{"formula": "amorphous In-Ga-Zn oxide (In:Ga:Zn = 1:3:6)", "case": "Zn atom (bonded to 4 O; 2.49 Å from the defect) at interstitial H (charge -1; as a hydroxyl; nearest metals Zn at 2.5 Å, Zn at 2.6 Å, In at 2.7 Å, In at 2.8 Å and In at 3.1 Å)", "xc": "HSE06 on r²SCAN geometries", "remark": "such values missed their lab check; a learned potential made the glass; metals trap two of the electrons, and in HSE06 such forms are almost never as stable as charge +1", "⁶⁷Zn NMR quadrupolar coupling parameter C_Q [MHz]": 28.6}